Q: What does r²SCAN+rVV10 give for the etch step (*O)3Si(OH) + HF(g) → (*O)3SiF + H2O(g) (HF replacing OH) on amorphous SiO2 with 4.1 OH per nm² (at a site where one Si atom starts bonded to O at 1.60, O at 1.63, O at 1.64, O at 1.64 Å, 1.45 nm² cell) (remark: this method missed its lab check on barriers; one patch of a glass that a learned potential made; one site of one small amorphous model; the surface is metastable, as it has a lower form)?
A: The activation energy from the adsorbed state is 1.21 eV, the ETS − E_separated reactants is 0.65 eV and the transition-state energy relative to the adsorbed products is 1.28 eV.

Q: What does rev-vdW-DF2//r²SCAN+rVV10 give for the reaction O-H* + MoO2Cl2 → O-MoO2Cl* + HCl on Si(100)-(2×1), with one OH and one H on each dimer, and every OH on the same side of the row (1.18 nm² cell) (remark: r2SCAN+rVV10 missed its lab check on barriers)?
A: The activation barrier from the adsorbed state is 0.69 eV and the energy of the transition state with respect to the separated reactants is -0.13 eV.